Calculated properties

crystal  space group  system  method  remark  result
non-crystalline SiO<sub>2</sub> with 4.1 surface OH groups per square nanometer  -  reaction O-H* + Hf(OtBu)4 → O-Hf(OtBu)3* + tBuOH (Hf(OtBu)4 = tetrakis(tert-butoxo)hafnium) at a full inhibitor layer of bis(dimethylamino)dimethylsilane (bound by SiMe2(NMe2)2 + H* → SiC4H12N* + C2H7N; 2.1 per nm²), 1.45 nm² surface unit cell, gas-phase pressure of 10 Pa  transition-state theory on rev-vdW-DF2//r2SCAN+rVV10  not checked against measurements; crowded by its periodic images; one patch of a glass that a learned potential made; the slab has a lower form; with estimated vibrations  log10 of the site-normalized net reaction rate in s⁻¹ at 150 °C, with competing channels neglected -18.6; log10 of the site-normalized net reaction rate in s⁻¹ at 250 °C, with competing channels neglected -16.2; log10 of the site-normalized net reaction rate in s⁻¹ at 350 °C, with competing channels neglected -14.6
amorphous InGaZnO<sub>4</sub> generated with a cooling rate of 270 K/ps  -  O atom (bonded to 3 Ga at 1.82 to 1.99 Å), non-defective cell, melt-quench realization 6  r2SCAN with semicore states  such values missed their lab check; a learned potential made the glass  ¹⁷O quadrupolar coupling constant C_Q 5.77 MHz
Au  Fm-3m  Au vacancy  LAK + defect scattering theory  -  dρ_0/dc (c → 0) 1.93 μΩ cm per at.%
isolated Xe⁰–Xe⁰ atom pair  -  lowest-energy state found, zero impact parameter, as a function of c.m. collision energy  scalar-relativistic PBE0  the same calculation in r2SCAN missed its lab check on noble gases' repulsion below 80 eV  internuclear separation at closest approach for E = 1000 eV 0.756 Å; internuclear separation at closest approach for E = 3000 eV 0.539 Å